Computed values

At the PET-MAD-S 1.6 (machine-learned potential) level, Rb4PtPdC4 (P-3m1) (+1.5% biaxial strain in the (0001) plane) shows an E_strain of 2.257 meV atom⁻¹ and an average in-plane normal stress (+ tensile, − compressive) of 0.887 GPa.
According to rigid-ion Morse (force field), cubic BaZrO3 (Pm-3m) (+0.5% uniaxial strain along [111]) has an E_strain of 0.247 meV atom⁻¹ and a uniaxial stress σ (positive in tension) of 1.074 GPa.
According to rev-vdW-DF2, PbTiCSe (R3m) (-0.75% biaxial strain in the (0001) plane) has an E_strain of 0.740 meV atom⁻¹ and an average in-plane normal stress (+ tensile, − compressive) of -0.586 GPa.
At the MACE-MPA-0 (machine-learned potential) level, BiSb (bismuth antimonide) (P2/m) (+4.5% shear strain between [001] and [010]) shows an E_strain of 1.538 meV atom⁻¹ and a stress in shear of 0.316 GPa.
At the revTPSS level, LuSc3Ga2Al2O12 (R3) (+1.2% uniaxial strain along [0001]) (remark: doubtful: it includes the strain energy of another functional's geometry) shows an E_strain of 3.082 meV atom⁻¹.
According to PET-OMAD-S (machine-learned potential), In (indium metal) (I4/mmm) (+3% biaxial strain in the (001) plane) (remark: doubtful) has an E_strain of 0.926 meV atom⁻¹ and an average in-plane normal stress (+ tensile, − compressive) of 0.249 GPa.
According to GFN1-xTB (tight binding), Si5CGe4 (I-4m2) (+1% biaxial strain in the (001) plane) has an E_strain of 1.744 meV atom⁻¹ and an average in-plane normal stress (+ tensile, − compressive) of 1.419 GPa.
According to Stillinger-Weber (force field), Cd2SeTe (P3m1) (-0.5% biaxial strain in the (11-20) plane) has an E_strain of 0.427 meV atom⁻¹ and an average in-plane normal stress (+ tensile, − compressive) of -0.441 GPa.
At the PET-OMat-S (machine-learned potential) level, In2GaAlSb4 (R3m) (+3% biaxial strain in the (0001) plane) shows an E_strain of 15.39 meV atom⁻¹ and an average in-plane normal stress (+ tensile, − compressive) of 2.371 GPa.
At the EAM (force field) level, MoSi2-type TaNi2 (+2.25% biaxial strain in the (100) plane, other dimensions held) shows an E_strain of 9.935 meV atom⁻¹ and an average in-plane normal stress (+ tensile, − compressive) of 5.432 GPa.
According to MACE-MPA-0 (machine-learned potential), Cd3MgZn2O6 (P31m) (+0.5% uniaxial strain along [11-20]) has an E_strain of 0.096 meV atom⁻¹ and a uniaxial stress σ (positive in tension) of 0.422 GPa.
At the DFT-PBEsol level, GeSi5N8 (I-4) (+3% biaxial strain in the (001) plane, other dimensions held) shows an E_strain of 29.34 meV atom⁻¹ and an average in-plane normal stress (+ tensile, − compressive) of 15.12 GPa.
According to PET-MAD-S 1.6 (machine-learned potential), HfTa2NbC4 (I4/mmm) (+0.75% biaxial strain in the (110) plane) has an E_strain of 2.014 meV atom⁻¹ and an average in-plane normal stress (+ tensile, − compressive) of 3.724 GPa.
According to DFT-r2SCAN, Cu3Sn (P63/mmc) (+3% uniaxial strain along [1-100], other dimensions held) (remark: doubtful: the k-mesh, or the interpolation on it, may be too coarse) has an E_strain of 5.376 meV atom⁻¹.
At the SevenNet-0 (machine-learned potential) level, ZrMo2O8 (C2/c) (-1% uniaxial strain along [100]) shows an E_strain of 0.329 meV atom⁻¹ and a uniaxial stress σ (positive in tension) of -0.736 GPa.
According to PET-OMAD-S (machine-learned potential), β-quartz silicon dioxide (+1.5% uniaxial strain along [1-100]) has an E_strain of 1.194 meV atom⁻¹ and a uniaxial stress σ (positive in tension) of 1.845 GPa.
According to SevenNet-l3i5 (machine-learned potential), GaAl3O6 (Cm) (-0.8% uniaxial strain along [001]) has an E_strain of 0.543 meV atom⁻¹ and a uniaxial stress σ (positive in tension) of -2.175 GPa.
According to PET-OMat-S+D3(BJ) (machine-learned potential), HfSn3Se8 (P-3m1) (-2.4% biaxial strain in the (0001) plane) has an E_strain of 12.24 meV atom⁻¹ and an average in-plane normal stress (+ tensile, − compressive) of -3.250 GPa.
According to DFT-PBE, Bi2O2Se (bismuth oxyselenide) (I4/mmm) (+1.5% uniaxial strain along [001]) has an E_strain of 1.125 meV atom⁻¹ and a uniaxial stress σ (positive in tension) of 1.494 GPa.
According to SevenNet-0 (machine-learned potential), Sc3InN4 (Cmmm) (+2% uniaxial strain along [001], other dimensions held) has an E_strain of 4.818 meV atom⁻¹ and a uniaxial stress σ (positive in tension) of 6.466 GPa.
According to rev-vdW-DF2, Pb8S3Se5 (Pm) (-0.8% biaxial strain in the (001) plane) has an E_strain of 1.750 meV atom⁻¹ and an average in-plane normal stress (+ tensile, − compressive) of -1.209 GPa.
According to PET-OMat-S (machine-learned potential), Sn2GeSi (Cm) (+0.8% uniaxial strain along [100]) has an E_strain of 0.471 meV atom⁻¹ and a uniaxial stress σ (positive in tension) of 0.654 GPa.
According to CHGNet 0.3.0 (machine-learned potential), LaNbO4 (lanthanum orthoniobate) (I41/a) (+1.5% shear strain between [110] and [001]) has an E_strain of -0.106 meV atom⁻¹ and a stress in shear of 0.072 GPa.
According to MACE-MPA-0 (machine-learned potential), BiNiO3 (bismuth nickel oxide) (R3c) (+0.8% biaxial strain in the (0001) plane) (remark: doubtful: it relaxed to a cell whose proportions differ from the given one's by over 8%) has an E_strain of 1.324 meV atom⁻¹ and an average in-plane normal stress (+ tensile, − compressive) of 2.096 GPa.